Calculated properties

zinc-blende GaAs in F-43m, vacancy of Ga, charge -2, spin 1/2, about C3v symmetry, nucleus: As with 3 Ga at 2.45 to 2.46 Å, with the most spin by r2SCAN on HSE06 geometries (remark: sensitive to the k-mesh; the isotropic part lacks core polarization; in a test radical the isotropic part was over 25% off the all-electron value) => isotropic ⁷⁵As hyperfine coupling a 334 MHz, axial ⁷⁵As hyperfine coupling b (A∥ = a + 2b) 155 MHz